Computed values

RPBE//rev-vdW-DF2 predicts that the elementary step CH3CH(CH)NC(CH3)N* + * → CH3CH(C)NC(CH3)N* + H* on Co(0001) has an activation barrier from the adsorbed reactant of 0.62 eV. ωB97M-V//ωB97X-D3(BJ) predicts that dissociative electron capture by gaseous SnS2 to give SnS⁻ and atomic sulfur (remark: not checked against measurements) has a thermochemical threshold energy at 0 K of 1.39 eV. r²SCAN+rVV10 gives the reaction OH* + CF3C2H4SH → C3H4F3S* + H2O on a-Al2O3 (7.2 OH/nm²) (cell footprint 1.11 nm²) (remark: one patch of a glass that a learned potential made; the slab has a lower form) a Bader charge of the reacting Al atom at the transition state of 2.58 e, a Bader charge of the reacting O atom at the transition state of -1.32 e, a Bader charge of the reacting S atom at the transition state of -0.68 e and a Bader charge of the reacting H atom at the transition state of 0.60 e. r2SCAN predicts that SiO2 (space group P3121) (α-quartz structure, in shear on (10-11) along [-12-10], other stresses relaxed) (remark: not checked against measurements; the functionals may not fail in the same way; the indices depend on the axes' setting, which may be turned 180° about c from the usual one) has an engineering shear strain at the peak stress of 36.4 %. HSE06 predicts that an O vacancy with added NH near the interface of Si4O5N2 on Si(001) (distance from interface 1 into the amorphous Si4O5N2: 0.3 Å) (remark: one site in one model; one charge is only metastable; the passivant doesn't stay bonded at the defect; its rebonding leaves an atom further out short of a bond; this method missed its lab check) has a transition level above valence band of Si (0/-2) of 2.44 eV. ωB97M-V//ωB97X-D3(BJ) gives the gas-phase silylation Rh(C2H4)2(acac) + Si2H6 → Rh(C2H4)2(SiH3) + SiH3OC(CH3)(CHC(CH3)(O)) (acac: acetylacetonate) (remark: not checked against measurements; a far lower saddle may exist) a transition-state enthalpy at 298 K (relative to the separated reactants, singlet path, step 2 of 2) of 25.6 kJ/mol. HSE06 gives Be on C's site in 4H-SiC (space group P63mc) (on the 2a site with 4 Si neighbours at a mean 1.89 Å) (remark: a charge may not be stable; the host's gap may be too narrow) a transition level above valence band (+4/+3) of 0.75 eV, a transition level below conduction band (+4/+3) of 2.39 eV, a transition level above valence band (+3/+2) of 0.86 eV and a transition level below conduction band (+3/+2) of 2.28 eV. optB88-vdW//rev-vdW-DF2 gives the Si2H6* + Cl* -> SiH3SiH2* + HCl* step on the Si-terminated tetragonal MoSi2(112) slab (remark: the same calculation in rev-vdW-DF2 missed its lab check) an activation barrier from the separately adsorbed reactants of 1.51 eV.